Calculations on Sn in place of Si at the interface of WSi2(110) on Si(111) (1.95×10¹⁴ per cm²) with DFT (r2SCAN) (remark: an idealized interface; this method failed its lab check) yield a Φ_Bn of 0.16 eV and a hole Schottky barrier height of 0.62 eV.
Calculations on TaAs(001) (I4₁md) on a GeO₂(101̄1) (P3₁21) substrate with r2SCAN+rVV10 with HSE06 band edges (remark: this method failed a lab check: a barrier's change between two metals on one substrate) yield a Schottky barrier height for electrons of 0.27 eV and a Schottky barrier height for holes of 5.17 eV.
With r2SCAN with HSE06 band edges, we obtain for the 6H-SiC(0001)/TiPt₈ interface (remark: this method failed its lab check) a Schottky barrier height for electrons of 1.51 eV and a Schottky barrier height for holes of 1.40 eV.
With r2SCAN+rVV10 with HSE06 band edges, we obtain for CdSiAs₂(101) (I4̄2d) deposited on ZnSnP₂(101) (I4̄2d), fit 2 (remark: not checked against measurements) a valence band offset E_v(CdSiAs₂) − E_v(ZnSnP₂) of 0.20 eV and a conduction band offset E_c(CdSiAs₂) − E_c(ZnSnP₂) of -0.07 eV.